Simulation summary

* cyclo[CH<sub>2</sub>CHCHCHCH<sub>2</sub>CHCHCH]* on Rh(111): rev-vdW-DF2 shortest C–Rh bond length between adsorbate and surface 2.13 Å, maximum C-C bond length within the adsorbate 1.52 Å
* CH2CHCCH adsorbed on Al/Rh-terminated RhAl(110): rev-vdW-DF2 shortest C–Rh bond length between adsorbate and surface 2.08 Å, shortest C–Al bond length between adsorbate and surface 2.23 Å, length of the longest C-H bond within the adsorbed species 1.10 Å, maximum C-C bond length within the adsorbate 1.48 Å